Computed values

[PBEsol] otherwise H-covered Si(110), band of the antisymmetric Si-H stretch of SiH2 bonded to Cl and Ge (one mode per cell) at the reacting site after the step SiH2Cl2(g) → SiH2Cl* + Cl* (at two bonded surface atoms (bare Ge and bare Ge)), 1.3 nm² cell (remark: not checked against measurements; the product may have lower forms; rough, from few k-points): IIR per cell (in-plane, x + y) = 180 km/mol